Calculated properties

Calculations on GaBP2 (space group R3m, no. 160) (-1% biaxial strain parallel to (0001)) with r2SCAN yield an E(ε) − E(0) of 2.613 meV per atom and an average in-plane stress (tensile positive) of -2.588 GPa. Calculations on ScGe (space group Cmcm, no. 63) (-1% biaxial strain parallel to (100)) with MACE-MPA-0 (machine-learned potential) yield an E(ε) − E(0) of 2.176 meV per atom and an average in-plane stress (tensile positive) of -1.856 GPa. Calculations on Ba2ZrTiO6 (space group P4/mmm) (+0.75% biaxial strain in the (001) plane) with PBE yield an E(ε) − E(0) of 1.455 meV per atom and an average in-plane stress (tensile positive) of 2.349 GPa. Calculations on SnF2 (space group P4_12_12, no. 92) ((110) in-plane biaxial strain of +2%, no out-of-plane cell relaxation) with PBEsol0 (remark: doubtful: it includes the strain energy of another functional's geometry) yield an E(ε) − E(0) of 5.310 meV per atom. With PET-OMAD-S (machine-learned potential), we obtain for CdZnO2 (space group P3m1, no. 156) ((0001) in-plane biaxial strain of -2.25%, no out-of-plane cell relaxation) an E(ε) − E(0) of 10.82 meV per atom and an average in-plane stress (tensile positive) of -5.804 GPa. With PBE, we obtain for Pb3STe2 (space group I4/mmm) (+1.6% biaxial strain in the (001) plane) an E(ε) − E(0) of 5.378 meV per atom and an average in-plane stress (tensile positive) of 1.594 GPa. With PBE, we obtain for spinel MnRh2O4 ([001]–[110] shear strain: +2.25%) an E(ε) − E(0) of 0.903 meV per atom and a τ of 1.154 GPa. Calculations on CdHgZr2S6 (space group R32, no. 155) (-1.6% biaxial strain parallel to (0001)) with PBEsol yield an E(ε) − E(0) of 5.375 meV per atom and an average in-plane stress (tensile positive) of -2.396 GPa. Calculations on YBCO (YBa2Cu3O7) (+3% uniaxial strain along [100]) with r2SCAN (remark: doubtful) yield an E(ε) − E(0) of 4.894 meV per atom. With LDA, we obtain for MgZn5O6 (space group P31m, no. 157) (+1% biaxial strain parallel to (10-10)) an E(ε) − E(0) of 1.299 meV per atom and an average in-plane stress (tensile positive) of 1.887 GPa. Calculations on LaYO3 (space group P3m1, no. 156) (+0.75% biaxial strain parallel to (10-10)) with MACE-MPA-0 (machine-learned potential) yield an E(ε) − E(0) of 0.126 meV per atom and an average in-plane stress (tensile positive) of 0.217 GPa. Calculations on TiTa2Si6 (space group C222, no. 21) (under uniaxial strain of -0.8% in the [100] direction) with PET-MAD-S 1.6 (machine-learned potential) yield an E(ε) − E(0) of 0.934 meV per atom and a tension-positive uniaxial stress of -2.607 GPa. With SevenNet-0 (machine-learned potential), we obtain for In5PAs4 (space group I-4, no. 82) (+1% biaxial strain parallel to (001)) an E(ε) − E(0) of 1.074 meV per atom and an average in-plane stress (tensile positive) of 0.585 GPa. Calculations on In2B2P3As (space group Pmm2) (+1.5% biaxial strain in the (100) plane) with PET-OMat-S (machine-learned potential) yield an E(ε) − E(0) of 2.552 meV per atom and an average in-plane stress (tensile positive) of 1.463 GPa. With PBE+D4, we obtain for InAlSb2 (space group I-42d, no. 122) ((001) in-plane biaxial strain of +3%, no out-of-plane cell relaxation) an E(ε) − E(0) of 17.85 meV per atom and an average in-plane stress (tensile positive) of 2.764 GPa. Calculations on SiGe (space group R-3m, no. 166) (under uniaxial strain of +1% in the [11-20] direction) with PET-MAD-S 1.6 (machine-learned potential) yield an E(ε) − E(0) of 0.803 meV per atom and a tension-positive uniaxial stress of 1.202 GPa.